Calculated properties

CuPd2Rh3 in P-62m, #189 by LDA (remark: doubtful: it includes the strain energy of another functional's geometry) -> formation enthalpy 0.2 eV per atom
rock-salt CV in Fm-3m, #225, substitutional S on the C site, 1-in-16 replacement by PBEsol -> electronic DOS in a window of about ±0.4 eV centered on the Fermi energy 0.487 states/eV per atom